First-principles data

Calculations on the reaction SiMe3(NMe2) → SiMe3* + NMe2* (with further changes of bonds; SiMe3(NMe2) = (dimethylamino)trimethylsilane) on a-HfO2 with an OH site density of 6.7 sites/nm² (1.19 nm² surface unit cell, gas-phase pressure of 10 Pa) with transition-state theory on r2SCAN+rVV10 (remark: this method missed its lab check on sticking probabilities; one patch of a glass that a learned potential made; other bonds change too; the product can fall back, so it assumes a further step that takes 1 s; with estimated vibrations) yield a log10 of the net rate per site in s⁻¹, ignoring competing reactions (150 °C) of -8.0, a log10 of the net rate per site in s⁻¹, ignoring competing reactions (250 °C) of -7.1, a log10 of the net rate per site in s⁻¹, ignoring competing reactions (350 °C) of -6.6 and a log10 of the net rate per site in s⁻¹, ignoring competing reactions (450 °C) of -7.2.
With r2SCAN-D4//ωB97X-D3(BJ), we obtain for the gas-phase dissociative electron attachment e⁻ + CHF2Br → CHF2 + Br⁻ (remark: not checked against measurements) a thermochemical threshold energy at 0 K of -0.44 eV.
With B2GP-PLYP-D3(BJ)//ωB97X-D3(BJ), we obtain for the gas-phase dissociation Sn(nBu)Cl2 → Sn(nBu)Cl + Cl (remark: not checked against measurements) a bond dissociation energy at 0 K of 2.48 eV.
With transition-state theory on r2SCAN+rVV10, we obtain for the reaction MoCp2H2 → MoH(C5H5)2* + H* (MoCp2H2 = bis(cyclopentadienyl)dihydridomolybdenum) at a full inhibitor layer of bis(dimethylamino)dimethylsilane (bound by SiMe2(NMe2)2 → SiC6H17N2* + ½ H2; 2.0 per nm²) on clean molybdenum (110) surface (1.54 nm² surface unit cell, gas-phase pressure of 10 Pa) (remark: not checked against measurements; from a constrained structure, not a true saddle; other bonds change too; the inhibitors move aside, over an unknown barrier; the top may be a constrained point on the way into the layer; with estimated vibrations) a log10 of the net rate per site in s⁻¹, ignoring competing reactions (150 °C) of -11.2, a log10 of the net rate per site in s⁻¹, ignoring competing reactions (250 °C) of -9.3 and a log10 of the net rate per site in s⁻¹, ignoring competing reactions (350 °C) of -7.9.
Calculations on gaseous GeS (name: germanium monosulfide) with ωB97M-V//ωB97X-D3(BJ) yield a change in the cation's energy on relaxing from the neutral's geometry of -0.28 eV and a change in the anion's energy on relaxing from the neutral's geometry of -0.13 eV.
With PBE0-D3(BJ)//ωB97X-D3(BJ), we obtain for the formation of the TiCl3(OH2)⁺/Cl⁻ ion pair in electron collisions with free TiCl4(OH2) molecules (remark: not checked against measurements) a thermochemical threshold energy at 0 K of 7.28 eV.
With r2SCAN+rVV10, we obtain for the reaction N-H* + MoO2Cl2 → N-MoO2Cl* + HCl (first ligand exchange) on AlN(10-10), with one NH2 on each top Al and one H on each top N (0.93 nm² cell) (remark: not checked against measurements) an adsorption energy before reaction (negative if bound) of -1.63 eV, a reaction energy (from the separated reactants to the separated products) of -0.18 eV, a reaction energy (from the separated reactants to the separated products, at the best site found) of -0.46 eV, a reaction energy (from the separated reactants to the adsorbed products, before desorption) of -1.50 eV and a desorption energy of the gaseous product of 1.32 eV.
With r2SCAN+rVV10, we obtain for a shorted capacitor of wurtzite AlN (0001) between Pd(110) electrodes (8 cation planes thick, fcc Pd strained to fit the film, abrupt single-domain model, planes counted from the interface that the polarization points away from) (remark: not checked against measurements) an out-of-plane polar cation-anion offset in cation plane 7 of 0.57 Å and an out-of-plane polar cation-anion offset in cation plane 8 of 0.62 Å.